At the PBEsol level, a Sn2GaSb(110) slab (I-42d) (11.2 Å film) shows an E_vac − E_F of 4.22 eV.
According to HSE06, a (100) slab of Ti2C (about 10 Å thick, with Zr for the outermost Ti) has a computed VBM–CBM gap of 0.00 eV.
According to HSEsol, a SnCr4S8(001) slab (F-43m) (5.0 Å film) (remark: doubtful: this k-mesh is coarse for a metal) has a valence band maximum below the vacuum level of 5.95 eV.
At the PBEsol level, the (0001) surface of V4Mo3 (R-3m) (6.2 Å film) shows a surface energy per unit area of 3.40 J/m^2.